DFT results

Mg6SSe5 [C2/m], (010) surface, 5.7 Å film / HSE06 / calculated Eg (direct) 1.080 eV
BaMgO2 [P4/nmm, No. 129], H substituting for O (6-fold site), 1 of 16 replaced / r2SCAN+D3(BJ) (remark: doubtful) / net μ_spin per cell 0.000 Bohr magnetons / maximum site-projected spin moment 0.000 Bohr magnetons
Sc6RuP2 [P-62m] / PBEsol / mean density of states in a window of roughly ±0.2 eV centred on EF 1.150 states/eV per atom / shear modulus (VRH average) 44.23 GPa / isotropic Young's modulus in the Voigt–Reuss–Hill (VRH) scheme 115.1 GPa / elastic stiffness constant C11 148.0 GPa / elastic stiffness constant C12 87.81 GPa / elastic stiffness constant C13 67.01 GPa
MgLa4Zn3 [Pmmm], Sr substituting for La (next to 6 La, 2 Mg and 6 Zn), 1 in 16 / vdW-DF3-opt1 (remark: doubtful: it includes the strain energy of another functional's geometry) / ΔE_sub 0.27 eV
MgSc2Br6 [C2/m, No. 12] / LDA (remark: doubtful: it includes the strain energy of another functional's geometry) / formation energy from the elements -1.86 eV atom⁻¹
MgMn2SnO6 [R3] / r2SCAN+rVV10 / maximum site-projected spin moment 4.219 Bohr magnetons
LaScCu4 [Cmmm, No. 65] / N12 / mean density of states in a window of roughly ±0.4 eV centred on EF 0.779 states/eV per atom
Zr4Al [I4/m, No. 87], (110) surface plane, 5.0 Å thin film / r²SCAN / calculated bandgap 0.00 eV
Ca3Cu2Al7 [C2/m, No. 12], (100) surface plane, 4.5 Å thin film / LDA / work function Φ 3.82 eV
RhPt8Pd2 [C2/m, No. 12], (100) surface plane, 20.3 Å thin film / r2SCAN+SOC / work function Φ 5.00 eV
Ta2W2S7Se [Cm, No. 8], Sb substituting for S (site 7 of 7), 1 of 21 replaced / rVV10 / mean density of states in a window of roughly ±0.4 eV centred on EF 0.376 states/eV per atom
Ti2Co2Pd [P4/mbm], (101) surface, 6.6 Å film / MACE-MPA-0 (machine-learned potential) / surface energy per unit area 2.16 J/m²
Li2MgZrSe4 [P2/m, No. 10] / PBEsol / length of lattice vector a 6.621 angstrom / lattice parameter b 3.827 angstrom / c-axis length 6.679 angstrom / density 4.623 g/cm³ / ⟨dNN⟩ 2.687 angstrom / conventional unit-cell parameter β 109.1 degrees
Pt3Sn [P63/mmc, No. 194], (0001) surface plane, 9.2 Å thin film / MS-PBEl / calculated bandgap 0.00 eV
Sn2SO3 [R-3m, No. 166] / PBEsol / mean atomic volume 16.5 Å^3/atom
Ge2Bi3SbTe8 [P1, No. 1] / HSE06 / calculated maximum bandgap in the neighbourhood of the Fermi energy 0.938 eV / calculated E_LUMO − E_HOMO 0.938 eV
In2GaAlN4 [I-4, No. 82], Cd substituting for In (site 1 of 2), 25% Cd doping / LDA / net μ_spin per cell 0.938 Bohr magnetons / maximum site-projected spin moment 0.280 Bohr magnetons
SrCaCu2As2 [P-3m1, No. 164] / SG4 (remark: doubtful: it includes the strain energy of another functional's geometry) / formation energy from the elements -0.78 eV atom⁻¹
ScTlSe2 [R-3m, No. 166] / PBEsol / reciprocal of the direction-averaged inverse hole effective mass 0.212 m₀
TaS2 [R-3m], O substituting for S, 3.12% O / r2SCAN+D3(BJ) / average of the 3 shortest interatomic distances from the doping site 2.096 angstrom
γ-H4NI, two-dimensional structure, 2-layer slab / LDA / cleaving energy 0.33 J/m²
Y2Au2Si3 [P21/m, No. 11], neutral Au-on-Si antisite defect (3-fold site), pure-element reservoirs, 28-atom supercell / r²SCAN (remark: doubtful) / defect formation energy -0.48 eV
In4Al3As7 [Imm2, No. 44], Te substituting for As (next to 3 Al and 1 In), 1 of 14 replaced / PET-MAD-S 1.6+D3(BJ) (machine-learned potential) / ΔE_sub 0.15 eV
L12 Pt3Ag [Pm-3m], Sn substituting for Ag, 1 in 8 / r²SCAN / length of lattice vector a 3.974 angstrom / average of the 12 shortest interatomic distances from the doping site 2.811 angstrom / change in average atomic volume 0.488 %